Compound; System; Functional; Remark; EB of occupied level 1 (numbered from the HOMO, degenerate levels grouped) [eV]; EB of occupied level 2 (numbered from the HOMO, degenerate levels grouped) [eV]; EB of occupied level 3 (numbered from the HOMO, degenerate levels grouped) [eV]; EB of occupied level 4 (numbered from the HOMO, degenerate levels grouped) [eV]; EB of occupied level 5 (numbered from the HOMO, degenerate levels grouped) [eV]; EB of occupied level 6 (numbered from the HOMO, degenerate levels grouped) [eV]
gaseous AuI2; name: gold diiodide; G0W0@ωB97X-D3(BJ)//ωB97X-D3(BJ); not checked against measurements; 9.2; 9.2; 9.4; 9.8; 10.2; 10.6